Calculated properties

NbW2CN2 (space group P-6m2), neutral W-on-Nb antisite, 24-atom cell, from the pure elements
functional: PET-OMat-S (machine-learned potential)
formation energy: 1.84 eV

Sn2MgGeO4 (space group Pm)
functional: rVV10
average volume per atom: 17.5 Å^3/atom

CSi3 (space group R3m), (11-20) surface plane, 6.7 Å film
functional: MACE-MPA-0 (machine-learned potential)
E_surf: 0.99 J/m²

PdPtGeSi (space group P2_1/m)
functional: PET-MAD-S 1.6 (machine-learned potential)
modulus of rigidity (Hill average): 60.15 GPa
E_VRH: 157.8 GPa

NiRuSi4 (space group P4/mmm)
functional: MACE-MPA-0 (machine-learned potential)
remark: doubtful: it relaxed to a cell whose proportions differ from the given one's by over 8%
wavenumber of the lowest-lying optical phonon at the Brillouin zone centre (negative if imaginary): 93.10 cm-1

Cd3S2Se (space group Imm2)
functional: PBEsol
average volume per atom: 25.9 Å^3/atom

AlBiSc2O6 (space group R-3)
functional: PBE
harmonic mean of the directional hole effective masses: 2.506 m_0
modulus of rigidity (Hill average): 69.74 GPa
E_VRH: 179.3 GPa
stiffness matrix element C11: 298.9 GPa
stiffness matrix element C12: 118.7 GPa
stiffness matrix element C13: 61.77 GPa

ZrO2, (010) film, about 8 Å thick, with W for the outermost Zr
functional: r2SCAN
VBM depth below vacuum: 5.87 eV

ordered Hf0.5Zr0.5Ge0.5Si0.5O4 (space group I-4)
functional: B3LYP
remark: doubtful: it includes the strain energy of another functional's geometry
enthalpy of mixing ΔH_mix from the I-4 end members Zr2GeSiO8 and Hf2GeSiO8: 0.032 meV atom⁻¹

Pb3S2Se (space group P-3m1), neutral S vacancy (V_S), 24-atom cell, from the pure elements
functional: RPBE
remark: doubtful: it includes the strain energy of another functional's geometry
formation energy: 1.61 eV

CdHgSSe (space group R3m), As substituting for Se, 1 in 7
functional: PBEsol
remark: doubtful
total magnetization of the cell: 0.499 μB
maximum local spin moment: 0.092 μB

Ag (space group Fm-3m), (110) surface, 7.1 Å film
functional: LDA
remark: doubtful
density of states N(E) averaged over approximately EF ± 0.2 eV: 0.256 states/eV per atom

Al2GaAs3 (space group I-4m2), (100) surface plane, 10.1 Å film
functional: PBEsol
calculated minimum vertical band gap: 1.198 eV

CdGeAs2, slab model of the (110) surface, about 8 Å thick (on the ordered crystal's own axes), with Bi for the outermost As
functional: HSEsol
conduction band minimum below the vacuum level: 3.98 eV

BiSbSeTe2 (space group C2/m)
functional: PET-OMat-S+D3(BJ) (machine-learned potential)
remark: without LO-TO splitting
highest-frequency Γ mode without LO–TO splitting: 167 cm-1

Sb6Te5Se (space group P3m1)
functional: PBE+D4
average volume per atom: 30.3 Å^3/atom

ordered Ga0.5Al0.5P (space group R3m), Te on the P site (Te_P) (next to 3 Al and 1 Ga), under +4.5% of biaxial strain in the (0001) plane ({111} on the underlying cubic axes), 1 in 14
functional: SevenNet-l3i5 (machine-learned potential)
substitution energy: 0.01 eV

AlBN2 (space group P3m1), (11-20) surface plane, 5.7 Å film
functional: LDA
remark: doubtful: it includes the strain energy of another functional's geometry
E_surf: 1.08 J/m²

MoHfN2 (space group P-6m2), (11-20) surface plane, 7.4 Å film
functional: PBEsol
mean nearest-neighbour distance: 2.091 angstrom
slab thickness between the outermost nuclei: 6.030 angstrom
minimum atomic pair distance r_min: 2.015 angstrom

AlCuNi (space group Imm2), (100) surface plane, 4.1 Å film
functional: PBE
density of states N(E) averaged over approximately EF ± 0.2 eV: 0.861 states/eV per atom

ordered Sn0.5Ge0.5O2 (space group Cmmm), (100) surface plane, 9.7 Å film
functional: PBEsol
mean nearest-neighbour distance: 1.910 angstrom
slab thickness between the outermost nuclei: 9.166 angstrom
minimum atomic pair distance r_min: 1.805 angstrom

CoRh (space group R-3m), (10-10) surface plane, 6.1 Å film
functional: PBE
WF: 4.62 eV

ZrCd2O4 (space group Fd-3m), neutral Zr vacancy (V_Zr), 28-atom cell
functional: PBE
mean radial shift ⟨Δr⟩ of the defect's first neighbours (negative if inward): 0.340 angstrom
maximum host-atom displacement: 0.355 angstrom

ordered In0.2Ga0.8P0.6As0.4 (space group R3m)
functional: PBE
remark: without LO-TO splitting
highest-frequency Γ mode without LO–TO splitting: 354 cm-1